PBEsol ΔSCF on r²SCAN+rVV10 geometries gives a C atom (bonded to 3 H and Al; one of 2 alike) of intact adsorbed AlMe2Cl on clean (111) surface of aluminum (surface coverage 0.91 nm⁻²) (remark: its lab check passed, but had no case like this) an E_B(C 1s) (E_F = 0, calibrated to one experimental line) of 283.41 eV.
rev-vdW-DF2 with HSE06 band edges predicts that a phosphorus interstitial in C (space group Fd-3m) (using elemental reference phases for the atomic chemical potentials) (remark: a lower state may be missing; not checked against measurements) has a formation energy ΔE_f with the Fermi level at the center of the bandgap of 15.11 eV and a defect charge state q (E_F at midgap) of 0.00 e.
HSE06 on r²SCAN geometries predicts that an O atom (bonded to 2 Ga and 1 Zn; 3.85 Å from the defect) at an O vacancy holding two H (charge +2; as one H on metal and a hydroxyl; the missing O was bonded to 3 Ga; nearest metals Ga at 1.6 Å, Ga at 2.0 Å, Ga at 2.3 Å, Zn at 3.1 Å and Ga at 3.2 Å) in amorphous Ga-Zn oxide (Ga:Zn = 2:1) (remark: such values missed their lab check; a learned potential made the glass) has a C_Q(¹⁷O) of 4.95 MHz.
HSE06 (relaxed in HSE06) predicts that N on O's site in amorphous In-Ga-Zn oxide (In:Ga:Zn = 1:3:2) (Fermi level at the conduction band minimum, against ½N2 and ½O2) (remark: a learned potential made the glass; not checked against measurements, and a related check on crystals missed) has a formation energy standard deviation among defect sites, charge +1 of 0.35 eV, a formation energy standard deviation among defect sites, charge 0 of 0.22 eV and a formation energy standard deviation among defect sites, charge -1 of 0.28 eV.
a collision-limit estimate on r²SCAN-D4//PBE0-D3(BJ) gives the gas-phase reaction GaMe2(OH) → GaMe(OH) + Me (remark: not checked against measurements) a common logarithm of an upper bound on the high-pressure-limit rate constant in s⁻¹ at 200 °C of -13.4, a common logarithm of an upper bound on the high-pressure-limit rate constant in s⁻¹ at 300 °C of -7.9 and a common logarithm of an upper bound on the high-pressure-limit rate constant in s⁻¹ at 400 °C of -4.0.
DFT-LDA gives perovskite SrTiO3 with 1 Ba for Sr in 4 formula units ((001) film at +3% biaxial strain, space group Pm, pseudocubic axes a ≤ b) (remark: the same calculation in r2SCAN+rVV10 missed its lab check; for one orientation of the dopants; the cell is polar, so this may be a frozen ferroelectric's response; r2SCAN+rVV10 missed a lab check of how strain shifts anatase's soft mode; omits the quantum motion that keeps real SrTiO3 non-polar) a frequency of the soft mode polarized along a of 141 cm-1, a frequency of the b-polarised soft phonon of 76 cm-1, a soft phonon frequency for polarization along c of 131 cm-1, a relative weight of the soft mode in the phonon part of the permittivity (E ∥ a) of 0.25, a soft-mode fraction of the ionic dielectric constant along b of 0.15 and a ratio of the soft-mode dielectric strength to the ionic permittivity along c of 0.12.
ωB97M-V//ωB97X-D3(BJ) predicts that the gas-phase dissociation Zr(NMe2)2(OH)⁺ → Zr(NMe2)(OH) + NMe2⁺ (remark: not checked against measurements; a ground state's spin is unsure; spin-contaminated; the ion is taken intact, though it has a lower isomer) has a ΔE_diss(0 K) of 7.24 eV.
r2SCAN meta-GGA predicts that an O atom (bonded to 1 In and 3 Zn; 2.60 Å from the defect) at an O vacancy holding one H (charge +1; as H on metal; the missing O was bonded to 1 In and 3 Zn; nearest metals Zn at 1.8 Å, In at 2.1 Å, Zn at 2.4 Å, Zn at 2.4 Å and In at 3.6 Å) in a-InGaZnO (In:Ga:Zn = 5:1:6) (remark: not checked against measurements; a learned potential made the glass; without the cell's charged background, about 0.2 eV higher per unit of positive charge; with the core hole its sign may differ) has an initial-state ΔBE(O 1s) vs. the O mean in the defect-free film of 0.23 eV and a change in the atom's initial-state O 1s binding energy on introducing the defect of 0.28 eV.
ωB97M-V/SMD//B3LYP-D4 predicts that the third transition state in the aqueous cleavage of the Si-N bond of Si(NHSiH3)3-NH2 (a cluster model of silicon nitride) by HF with H3O⁺ (3 further explicit waters, etchant at 1 mol/L, its parts already together, associative path; at this point: Si-N breaks) has a Si–N(leaving group) Wiberg bond index of 0.10, an IAO atomic charge at the Si centre of 1.83 e and a leaving N atom charge (IAO) of -0.85 e.
HSE06 (relaxed in HSE06) gives incorporated water (one molecule, as H2O or two hydroxyls) in InGaZnO4 glass cooled at 3 K ps⁻¹ (at a site beside a void where it rests at charge 0 as two hydroxyls, with O bonded to Ga at 1.91 Å, Zn at 2.01 Å, Zn at 2.09 Å, and O bonded to Ga at 2.01 Å, In at 2.26 Å, Fermi level at the conduction band minimum, against water vapour) (remark: a learned potential made the glass; not checked against measurements, and a related check on crystals missed; without dispersion; one site in one model) an E_form, charge state 0 of -1.14 eV.
scalar-relativistic r²SCAN gives a two-atom system of uncharged F and Tl in free space (lowest state found, positive when the dipole vector (− to +) points toward Tl) a dipole moment at a separation of 0.6 Å of -1.56 D, a dipole moment at a separation of 0.7 Å of -1.53 D, a dipole moment at a separation of 0.8 Å of -1.37 D, a dipole moment at a separation of 0.9 Å of -1.18 D, a dipole moment at a separation of 1 Å of -1.09 D and a dipole moment at a separation of 1.1 Å of -3.46 D.
HISS predicts that Na on Hf's site in monoclinic HfO2 (space group P21/c) (net spin 1 μB at charge 0 and 0 μB at charge -1, in a metastable form at charge -1) (remark: this method missed its lab check) has a (-/0) acceptor level above the valence band of 2.07 eV and a (-/0) acceptor level below the conduction band of 4.50 eV.